DFT results

We ran r2SCAN+rVV10 on the etch step (*O)2(*S)SiF + HF(g) → (*O)2SiF2 + *SH (HF breaking the Si-S back bond; S in place of one of the site's O neighbours) on α-cristobalite SiO2(101) surface with 4.9 single silanols/nm² (1.63 nm² supercell) and found that its zero-point energy correction to the barrier relative to the adsorbed reactant is -0.12 eV, its zero-point correction to the barrier measured from the separated reactants is -0.03 eV, its ΔZPE_ads (before reaction) is 0.08 eV and its ΔZPE of reaction, from isolated reactants to product is 0.05 eV.

We ran r2SCAN+rVV10 on the reaction SiH3CH3(g) → SiH2CH3* + H* (dissociative adsorption) at two neighbouring rebonded atoms at a step's foot (bare Ge and bare Ge) on 2×1-reconstructed Si(001) with rebonded SB steps, otherwise H-terminated (surface cell area 4.73 nm²) and found that its ZPE correction to the activation barrier, relative to the adsorbed state is -0.04 eV, its difference in zero-point energy between the transition state and the separated reactants is -0.03 eV, its ΔE_ZPE of adsorption, prior to reaction is 0.01 eV and its ΔZPE of reaction (separated reactants → product) is 0.03 eV.

We ran r2SCAN+rVV10 on the etch step Cl(g) → Cl (on its neighbour Si), with none of the surface's bonds parted (the first reaction of Cl• near the Si-Si back bond of (*Si)2SiCl2; once the site has reacted with 1 HCl) on Si(100)-(2×1), with one H on each dimer atom (1.18 nm² cell) (remark: a structure isn't fully relaxed; its electronic state is in doubt; the etchant has already bound at the start; the saddle may be that of another motion) and found that its zero-point energy correction to the activation barrier, measured from the initial state of the path is -0.02 eV.